DFT results

We ran LAK on r2SCAN geometries on an In atom (bonded to 5 O; 3.89 Å from the defect) at an O vacancy holding two H (charge 0; as two H on metals; the missing O was bonded to 3 In and 1 Zn; nearest metals In at 2.0 Å, In at 2.5 Å, Zn at 2.5 Å, In at 2.7 Å and In at 2.8 Å) in a-In–Ga–Zn–O with cation ratio In:Ga:Zn = 5:1:3 (remark: such values missed their lab check, which had only other elements; a learned potential made the glass; includes a lasting rearrangement of the glass) and found that its ¹¹⁵In C_Q is 234 MHz.